Formula & Symmetry & Functional & Result \\
\hline
Li2Ba2ZrSe3S2 & C2/m & PET-OMat-S (machine-learned potential) & formation energy -1.65 eV atom⁻¹ \\
Co2HfGe2 & I4/mmm & HSE06 & near-Fermi-level density of states (DOS, window half-width ≈ 0.2 eV) 0.328 states/eV per atom \\